First-principles data

Calculations on Rh4NiPt5 [P3m1] with PBEsol+DMFT yield a calculated band gap of 0.00 eV.
With DFT-HSE06, we obtain for SrCd5Bi4 intermetallic [P-3m1, no. 164] (uniaxial [11-20] strain of +1%) a calculated band gap of 0.00 eV.
With DFT-HSE06, we obtain for PtPd2Au intermetallic [P4/mmm, no. 123] a calculated band gap of 0.00 eV.
Calculations on Sc4LiAg3 intermetallic [P4/mmm, no. 123] with LAK yield a calculated band gap of 0.00 eV.
With r2SCAN+rVV10, we obtain for BaPtO3 (barium platinate) [P63/mmc, no. 194] a calculated band gap of 2.07 eV.
With vdW-DF3-opt1, we obtain for Hf3Sn intermetallic [P63/mmc, no. 194] a calculated band gap of 0.00 eV.
Calculations on UPd4Al [F-43m] with HISS yield a calculated band gap of 0.00 eV.
With DFT-r2SCAN, we obtain for WInO4 (tungsten indium oxide) [P-3m1, no. 164] a calculated band gap of 3.96 eV.
With PBEsol+DMFT, we obtain for CoNi2Pd2 [I4/mmm] a calculated band gap of 0.00 eV.
Calculations on Rb2TiH5 (rubidium titanium hydride) [P4/mmm, no. 123] with DFT-PBEsol yield a calculated band gap of 0.00 eV.
Calculations on Ir7Pt intermetallic [Fmm2, no. 42] (uniaxial [001] strain of +3%) with DFT (LDA) yield a calculated band gap of 0.00 eV.
Calculations on Ga2Si2O7 [C2/m, no. 12] (uniaxial [001] strain of -1.2%) with RS-DDH yield a calculated band gap of 6.80 eV.
Calculations on TiIn7 intermetallic [Fm-3m, no. 225] with HSEsol yield a calculated band gap of 0.00 eV.
With DFT-PBEsol, we obtain for Ag12Sn2BiAs (silver tin bismuth arsenide) [I4/mmm, no. 139] a calculated band gap of 0.00 eV.
With rev-vdW-DF2, we obtain for Sr3Ta2HfO9 (strontium tantalum hafnium oxide) [P-3m1, no. 164] a calculated band gap of 0.00 eV.
Calculations on MgPbSnTe3 [P3m1] (-1.5% uniaxial strain along [0001]) with DFT (LDA) yield a calculated band gap of 0.00 eV.